{"compound": "CuAu-ordered GaAlN2", "method": "LDA", "remark": "doubtful: it includes the strain energy of another functional's geometry", "excess enthalpy over a mechanical mixture of F-43m GaN and F-43m AlN [meV atom⁻¹]": 0.539}